Simulation summary

ferroelectric LN (R3c), Cr replacing Nb, sublattice concentration 1/8 / GAM / net spin magnetic moment per cell: 1 μB / max. atomic spin moment ms: 1.144 μB
Hf2 Sc1 Ti1 Zr4 (P4/mmm), vanadium replacing Ti, sublattice concentration 1/4 / r²SCAN (remark: doubtful: the cells may be in different spin or electronic states, so their differences needn't come from the stated change) / net spin magnetic moment per cell: 1.222 μB